crystal, space group, functional, E_form [eV atom⁻¹]
ScZnAlSn, Pmmm, LDA, -0.43